Computed values

Compound & Symmetry & Case & measured & Theory & Computed smallest direct gap [eV] \\
\hline
Na$_{3}$ScCl$_{6}$ (sodium scandium chloride) & R-3, No. 148 & - & - & TASK & 5.342 \\
C$_3$H$_9$ClSi & P2$_1$/m & ε$_{biax}$ = +3% in the (100) plane, all other strains zero & - & HSE12s & 7.211 \\
C9H5N & P-1 & - & - & HISS & 4.279 \\
strontia & Pm$\bar{3}$m & - & SrO (NaCl structure, Fm-3m): smallest direct gap = 5.79 eV (2 K, at X) & r2SCAN meta-GGA & 3.305 \\